First-principles data

Within r2SCAN ΔSCF, a Zn atom (neighbours O at 1.93, 1.98 and 2.00 Å; H at 1.62 Å; nearest metal Zn at 2.72 Å; 1.62 Å from the defect) at an O vacancy holding one H (charge -1; as H on metal; the missing O was bonded to 1 Ga and 3 Zn; nearest metals Zn at 1.9 Å, Zn at 2.0 Å, Ga at 2.1 Å, Zn at 2.7 Å and Ga at 2.8 Å) in amorphous In-Ga-Zn oxide (In:Ga:Zn = 1:3:6) (remark: not checked against measurements; a learned potential made the glass; metals trap two of the electrons, and in HSE06 such forms are almost never as stable as charge +1; without the cell's charged background, about 0.2 eV higher per unit of positive charge) is found to have a Zn 2p BE shift vs. mean Zn BE of the defect-free film of 0.10 eV.